Calculated properties

Ni$_{3}$Sn$_{7}$ [Im$\bar{3}$m] by r2SCAN meta-GGA -> electrical resistivity at 300 K 63 μΩ·cm
ScNiGa$_{2}$ [Cmcm] by r2SCAN meta-GGA -> electrical resistivity at 300 K 20 μΩ·cm